crystal  space group  system  functional  remark  result
scission of AlClI* into AlI* and Cl* on γ-TiAl(110) terminated by Al  -  -  optB88-vdW//rev-vdW-DF2  the same calculation in rev-vdW-DF2 missed its lab check  forward activation barrier from the adsorbed reactant 0.32 eV
wurtzite GaN alloyed with Er at 33.3% of the cation sites  -  zero external stress, random alloy modelled by one Ga32Er16N48 SQS  r2SCAN meta-GGA  not checked against measurements  piezoelectrically stiffened longitudinal sound velocity along the c axis 5.77 km s⁻¹
Mo (110), bare  -  reaction Mo(C6H6)2 → C12H11Mo* + H* (by C-H scission) at a full inhibitor layer of aniline (bound by aniline → C6H6N* + ½ H2; 2.6 per nm²), lateral cell area: 1.54 nm²  optB88-vdW//r2SCAN+rVV10  not checked against measurements; a structure isn't fully relaxed; an unconfirmed saddle; the inhibitors move aside, over an unknown barrier  ETS relative to the separated reactants 1.08 eV; shift of the transition-state energy by the inhibitor, inhibited less uninhibited surface, each at its best site 3.71 eV
amorphous Si3N4 with 4.3 NH2 and 4.3 NH per 100 Å² of surface  -  reaction N-H* + Hf(NMe2)4 → N-Hf(NMe2)3* + HNMe2 (Hf(NMe2)4 = tetrakis(dimethylamido)hafnium) at a full inhibitor layer of HCOOH (bound by HCOOH + NH2* → CHO2* + NH3; 4.3 per nm²), less one molecule per cell,, lateral cell area: 1.16 nm²  ωB97M-V//r2SCAN+rVV10  not checked against measurements; an unconfirmed saddle; its edge-sharing tetrahedra may be unusually reactive; one patch of a glass that a learned potential made; the slab has a lower form  ETS relative to the separated reactants -0.53 eV; ETS − EIS, with the adsorbed state as initial state (IS) 0.68 eV; shift of the transition-state energy by the inhibitor, inhibited less uninhibited surface, each at its best site 0.46 eV
Co native oxide surface model: wurtzite CoO(0001), 5.7 OH/nm², all bridging  -  reaction Ru(EtCp)2 → C14H17Ru* + H* (by C-H scission; Ru(EtCp)2 = bis(ethylcyclopentadienyl)ruthenium) at a full inhibitor layer of aniline (bound by aniline + OH* → C6H6N* + H2O; 3.6 per nm²), 1.40 nm² supercell, gas pressure 10 Pa  transition-state theory on r2SCAN+rVV10  not checked against measurements; an unconfirmed saddle; other bonds change too; the product can fall back, so it assumes a further step that takes 1 s; with estimated vibrations  log₁₀ of the net reaction rate per surface site (s⁻¹) at 150 °C, side reactions ignored -20.7; log₁₀ of the net reaction rate per surface site (s⁻¹) at 250 °C, side reactions ignored -19.5; log₁₀ of the net reaction rate per surface site (s⁻¹) at 350 °C, side reactions ignored -18.6
the reaction SiH3N(C(CH3)(NCH3))(CH3)* → SiH2N(C(CH3)(NCH3))(CH3)* + H* on Co/Si-terminated CoSi(100)  -  -  harmonic transition-state theory on r2SCAN+rVV10//rev-vdW-DF2  the same calculation in rev-vdW-DF2 missed its lab check on barriers; it probably has a faster way to split; the slab's lower magnetic state isn't used  log10 kf(200 °C) in s⁻¹ 13.0; log10 kf(300 °C) in s⁻¹ 13.0; log10 kf(400 °C) in s⁻¹ 13.1; lg(k_rev/s⁻¹) at 300 °C, site-normalised, unit coverages 11.6; log₁₀ of the surface reaction probability per collision from the gas phase at 300 °C 0.0
an O vacancy in a stack of amorphous HfO2 between TiN(111) electrodes with 5.2 more O per nm²  -  1.3 Å from the electrode's outer plane at interface 1, at a site bonded to 1 Hf + 3 Ti, 8.6×10¹³ per cm²  LAK  one site in one model; the defect moves or rebonds away from this site; not checked against measurements  ΔEf at the gate-electrode Fermi level, O2 molecules as reference 5.46 eV; energy to transfer this site's O into an inner interstitial site of the electrode (negative if energetically favourable) 6.85 eV; energy cost of moving oxygen from this site into an existing nitrogen vacancy in the electrode (negative when favourable) 0.68 eV; interface segregation energy of O from this site, nearer interface (negative if favourable) -0.46 eV
GaMe3 adsorbed on bare In0.5Ga0.5As(110)  -  coverage 0.69 per nm², intact  r2SCAN+rVV10  the alloy is an ordered stand-in; at best metastable, as a reacted form is lower in r2SCAN+rVV10  total Bader charge summed over the adsorbate atoms, net of nuclear charge -0.08 e; VL shift upon adsorption -0.01 eV
an O vacancy near the interface of amorphous HfO2 on amorphous InGaZnO4  -  2.0 Å into the amorphous InGaZnO4 from interface 2, total charge +1, reaction: H in the O vacancy → the vacancy + H on a nearby anion  HISS  one path at one site in one model; not checked against measurements  Ea,rev 1.63 eV
Cu (fcc) Σ67(972)[-111] STGB  -  -  r2SCAN meta-GGA  not checked against measurements  work of separation, W_sep 2.86 J/m2
TaN  P-6m2  randomly placed C atoms on N sites, 5.9 per 100 lattice sites, or 12% of the N sites  r2SCAN on PBEsol geometries  -  density of states at the Fermi level 0.31 states/(eV atom)
O2 adsorbed on the ScSi (010) face terminated by scandium and silicon (c axis shortest, b axis longest)  -  -  detailed balance with unit sticking on r2SCAN+rVV10//rev-vdW-DF2  the same calculation in rev-vdW-DF2 missed its lab check on binding energies; the program warned about an electronic state  log10 of the desorption rate constant in s⁻¹ at 200 °C -25.6; log10 of the desorption rate constant in s⁻¹ at 300 °C -18.3; log10 of the desorption rate constant in s⁻¹ at 400 °C -13.3
[Ge(HPO4)(OH)4]²⁻(aq)  -  trigonal bipyramidal, singlet, ligand bound by 1 phosphoryl O, protonated at phosphoryl O; ligand, in any protonation state: phosphate  B3LYP-D4/C-PCM with no outer waters  -  maximum harmonic vibrational wavenumber 3804 cm⁻¹
gaseous TaF4(NH2)⁻  -  doublet, anion of: amidotetrafluorotantalum  ωB97X-D3(BJ)  -  maximum Hirshfeld spin population on a single F atom 0.06; Hirshfeld spin density on the amido ligand 0.06
amorphous indium gallium zinc oxide with an atomic ratio of In:Ga:Zn = 5:1:6  -  Zn atom (bonded to 5 O at 1.99 to 2.25 Å), pristine structure from quench run 4  r2SCAN meta-GGA  such values missed their lab check; a learned potential made the glass  C_Q (e²qQ/h) of ⁶⁷Zn -15.4 MHz; electric field gradient asymmetry parameter 0.88
bare (111)-oriented rhodium surface  -  P atom (bonded to 3 H, and to Rh of the surface) of intact adsorbed PH3, surface concentration Γ = 1.01 nm⁻²  r2SCAN ΔSCF on r2SCAN+rVV10 geometries  not checked against measurements; at best metastable, as a reacted form is lower  ΔBE(P 2p3/2) vs. P bonded to 3 H in gas-phase PH3, after adding the work function Φ of the adsorbate-free surface -1.18 eV; initial-state component of the P 2p3/2 XPS chemical shift with respect to P coordinated by 3 H in gaseous PH3, after addition of the adsorbate-free substrate's work function 2.03 eV; core-hole screening part of ΔEB(P 2p3/2) relative to P coordinated by 3 H in PH3(g), with the adsorbate-free work function Φ added -3.21 eV